First-principles data

Formula; Space group; System; Functional; Phonon-limited resistivity at 300 K [μΩ cm]; measured
Zr2PdN; R3m; keeping the Ti2PdN lattice; PBEsol; 14.2; -
NbNi2; Immm; -; PBEsol; 18.1; -
pyrite-type SiP2; Pa-3; -; PBEsol; 14.5; -
Cu6InSn; Fm-3m; -; r²SCAN; 6.0; -
ZrTiW; Imma; -; r²SCAN; 69.7; -
Ru2Ni; P-3m1; +1.6% biaxial strain in the (0001) plane; PBEsol; 17.4; -
TiPt2Ni; I4/mmm; -; PBEsol; 15.0; -
Ru2RhNiAl4; Pmm2; -; PBEsol; 5.5; -
MgCd2Sn; P4/mmm; keeping the MgAg2Sn lattice; PBEsol; 4.7; -
Y2Zn3Al; Cm; -; r²SCAN; 37.9; -
Rh2PtCuAl4; C222; -; PBEsol; 13.3; -
ordered Ta0.5Nb0.5W2; P-3m1; -; r²SCAN; 4.2; -
YCuAl; P-62m; -; r²SCAN; 25.5; -
gamma''-NbNi3; I4/mmm; -; r²SCAN; 11.0; -
Cu3Al; Pmm2; -; r²SCAN; 4.5; -
Ag3B; P6_322; -; r²SCAN; 93.5; -
Be; P63/mmc; +3.6% shear strain between [0001] and [11-20]; r²SCAN; 3.4; unstrained Be (P63/mmc): resistivity = 4.2 μΩ cm (polycrystal, commercially pure grade, up to 1.5% BeO)
ScGe; Pnma; -; r²SCAN; 21.6; -
Ti6ZrMoC4; R3m; -; r²SCAN; 117.6; -
ZnCu6Si; P-6m2; -; PBEsol; 6.5; -
Ti2AuC MAX phase; -; -; r²SCAN; 52.6; -
W3NbC2N2; Pmm2; keeping the Ta3NbC2N2 lattice; PBEsol; 36.2; -
RuNi2Al3; P4/mmm; -; PBEsol; 9.5; -
Hf3TaCN3; Immm; -; r²SCAN; 24.3; -